With r²SCAN, we obtain for SrNi2Ga2 (I4/mmm) a real permittivity ε′ at 633 nm of -5.4 and a dielectric loss factor ε″ at 633 nm wavelength of 11. With r²SCAN+rVV10, we obtain for C₄H₆CdClN₂O₄P (#2) a ratio of bulk to shear moduli (K/G) of 2.44, a longitudinal elastic wave velocity (vl) of 4.02 km s⁻¹, a shear-wave speed cs of 2.07 km s⁻¹, a Debye sound velocity vD of 2.32 km s⁻¹, a Debye temperature θD of 313 K and a minimum lattice contribution to the thermal conductivity of 0.93 W m⁻¹ K⁻¹.